First-principles data

## K$_{2}$NaHgCl$_{5}$ (space group #36)
r2SCAN+rVV10 results
Hg quadrupolar coupling constant C$_{Q}$ (absolute value): 142 MHz
highest ν$_{NQR}$(Hg): 75.2 MHz

## VCo$_{5}$Al$_{4}$ (space group #123)
r2SCAN+SOC results
magnetocrystalline anisotropy coefficient: 0.043 MJ/m³
magnetic anisotropy energy (MAE): 0.0063 meV per magnetic atom

## La2NiAu (space group Pmn21)
r2SCAN results
principal component of the electric field gradient at the gold site: 22.9 ×10²¹ V/m²
asymmetry parameter of the electric field gradient at Au: 0.43

## Ba$_{5}$IrBr$_{5}$ (space group #12), Ir-193 Moessbauer spectrometry
r2SCAN+rVV10 results
quadrupole splitting ΔE$_{Q}$ of Ir: 6.88 mm/s
principal component of the electric field gradient at the iridium site: 44.4 ×10²¹ V/m²
asymmetry parameter of the electric field gradient at Ir: 0.18

## CaAl2O(BO3)2 (space group R-3c), O vacancy, site 6a at 0 0 0.25, in the growth that favours it most
r2SCAN with HSE06 band edges results
remark: further charges may be stable
formation energy at the VBM for charge state +2: -4.27 eV

## CaSnF6 (space group Fm-3m), Sb on Sn's site, in the growth that favours it most
r2SCAN with HSE06 band edges results
formation energy (E$_{F}$ = E$_{g}$/2): -0.29 eV

## zinc-blende Ge$_{0.5}$Si$_{0.5}$ (space group #216), gold substitutional on silicon (Au$_\text{Si}$)
DD-RSH-CAM results
(0/+) defect level above the top of the valence band: 0.34 eV
(0/+) defect level below the bottom of the conduction band: 0.67 eV
(−/0) defect level above the top of the valence band: 0.61 eV
(−/0) defect level below the bottom of the conduction band: 0.40 eV

## Ti$_{2}$Pd$_{3}$Au$_{2}$ (space group #12), Au-197 Moessbauer spectrometry
r2SCAN results
quadrupole splitting ΔE$_{Q}$ of Au: -0.75 mm/s
principal component of the electric field gradient at the gold site: -6.45 ×10²¹ V/m²
asymmetry parameter of the electric field gradient at Au: 0.78

## CrNiP$_{2}$ (space group #26)
r2SCAN+SOC results
magnetocrystalline anisotropy coefficient: 0.044 MJ/m³
magnetic anisotropy energy (MAE): 0.013 meV per magnetic atom

## Ti$_{5}$NbMn$_{6}$ (space group #71)
r2SCAN+SOC results
magnetocrystalline anisotropy coefficient: 0.0010 MJ/m³
magnetic anisotropy energy (MAE): 0.0002 meV per magnetic atom

## K$_{3}$Dy$_{2}$BiTe$_{6}$ (space group #12)
r2SCAN+rVV10 results
remark: 4f levels left out
calculated band gap in the presence of spin-orbit coupling: 1.55 eV
calculated direct gap E$_{g}$,dir with spin-orbit coupling included: 1.59 eV

## Fe5B3 (space group I4/mcm)
r2SCAN results
spectral extent of optical hyperbolicity: 0.00 eV

## CoIrGaAl (space group #99), Ir-193 Moessbauer spectrometry
r2SCAN results
quadrupole splitting ΔE$_{Q}$ of Ir: -0.38 mm/s
principal component of the electric field gradient at the iridium site: -2.44 ×10²¹ V/m²
asymmetry parameter of the electric field gradient at Ir: 0.00

## RaCrN$_{3}$ (space group #11)
r2SCAN+SOC results
Cr orbital moment for magnetization along [−0.03 0 1]: -0.008 μ_B

## Al4SbAs3 (space group P-43m), interstitial As
r2SCAN+rVV10 with HSE06 band edges results
remark: further charges may be stable
(+/3+) defect level above the top of the valence band: 0.12 eV
(+/3+) defect level below the bottom of the conduction band: 1.24 eV
(−/+) defect level above the top of the valence band: 0.99 eV
(−/+) defect level below the bottom of the conduction band: 0.37 eV

## Bi2Se3 on WS2
HSE06 with a spin-orbit shift results
calculated band gap E$_{g}$ of the bottom layer: 2.044 eV
calculated band gap E$_{g}$ of the top layer: 0.792 eV

## NH$_{4}$BAsO$_{4}$F (space group #9)
r2SCAN+rVV10 results
vibrational entropy S$_{vib}$ at T = 50 K: 10 J/(mol K)

## FeCoSi (space group #194)
r2SCAN+SOC results
Fe orbital moment for magnetization along the c axis: 0.043 μ_B
Fe orbital moment for magnetization along the a axis: 0.048 μ_B

## NaBa$_{3}$TaO$_{6}$ (space group #167), potassium substitutional on barium (K$_\text{Ba}$), growth conditions most conducive to defect formation
r2SCAN with HSE06 band edges results
formation energy (E$_{F}$ = E$_{g}$/2): -0.49 eV

## SrIrGa (space group #12)
r2SCAN results
principal component of the electric field gradient at the iridium site: -2.61 ×10²¹ V/m²
asymmetry parameter of the electric field gradient at Ir: 0.31

## TiRuRhPt (space group #47)
r2SCAN results
principal component of the electric field gradient at the ruthenium site: -2.62 ×10²¹ V/m²

## Zr$_{6}$FeSb$_{2}$ (space group #189)
r2SCAN results
mean-field ordering temperature: 402 K
Weiss constant θ: 381 K
spin-wave bandwidth: 218 meV

## ScRhSi$_{2}$ (space group #62)
HSE06+SOC results
Seebeck coefficient at zero doping and 300 K with 1/τ(E) ∝ DOS(E): -4 μV/K
Seebeck coefficient at zero doping and 600 K with 1/τ(E) ∝ DOS(E): 4 μV/K

## TaPd$_{8}$Au$_{2}$ (space group #12), Au-197 Moessbauer spectrometry
r2SCAN results
quadrupole splitting ΔE$_{Q}$ of Au: 0.21 mm/s
principal component of the electric field gradient at the gold site: 1.70 ×10²¹ V/m²
asymmetry parameter of the electric field gradient at Au: 0.98

## YIrH$_{3}$ (space group #63), Ir-193 Moessbauer spectrometry
r2SCAN results
quadrupole splitting ΔE$_{Q}$ of Ir: 3.26 mm/s
principal component of the electric field gradient at the iridium site: 21.1 ×10²¹ V/m²
asymmetry parameter of the electric field gradient at Ir: 0.03

## ordered Ga$_{0.75}$Al$_{0.25}$Sb (space group #215), silicon substitutional on aluminum (Si$_\text{Al}$), growth conditions most conducive to defect formation
r2SCAN+rVV10 with HSE06 band edges results
remark: further charges may be stable
formation energy at the VBM for charge state -1: 2.80 eV

## CsHgTe$_{2}$ (space group #66)
r2SCAN+rVV10 results
principal component of the electric field gradient at the mercury site: -6.44 ×10²¹ V/m²
asymmetry parameter of the electric field gradient at Hg: 0.54

## 8H-ZnS, valence-band holes
r2SCAN+SOC results
absolute Seebeck coefficient S(T = 900 K) at doping level N = 1e+18 cm⁻³: 729 μV/K
absolute Seebeck coefficient S(T = 900 K) at doping level N = 1e+19 cm⁻³: 531 μV/K
absolute Seebeck coefficient S(T = 900 K) at doping level N = 1e+21 cm⁻³: 155 μV/K

## Li2BaCd2Ge2 (space group R-3m), electrons
r2SCAN+SOC results
remark: The undoped crystal's own electrons and holes change the coefficient by 10 μV/K or more up to 10²¹ per cm³ at 300 K, up to 10²¹ at 600 K and up to 10²¹ at 900 K, and the second set's often at heavier doping and lower temperature too. Those values hang on the overlap, and on giving electrons and holes the same relaxation time. r2SCAN can close a real gap. HSE06 gives these bands no gap
absolute Seebeck coefficient S(T = 300 K) at doping level N = 1e+21 cm⁻³: -7 μV/K

## Sr2InTaO6 (space group P21/c), Ni on Ta's site
r2SCAN with HSE06 band edges results
remark: further charges may be stable
zero-phonon line for electron capture in charge state -1: 3.03 eV
Franck–Condon shift for electron capture at charge -1: 0.89 eV
mean phonon energy E$_{ph}$ for capture of an electron by the -1 charge state: 68 meV
Huang–Rhys factor S (lower bound, electron capture, q = -1): 13.2
classical activation energy for non-radiative electron capture by a centre of charge -1: 1.28 eV
vertical emission energy for radiative electron capture by the -1 state: 2.14 eV

## CuNiMnO$_{4}$ (space group #74)
r2SCAN results
Weiss constant θ: -159 K

## amorphous In–Sb–Se (17 at.% In, 35 at.% Sb and 48 at.% Se)
r2SCAN results
remark: a learned potential made the glass
ε$_{s}$: 28.386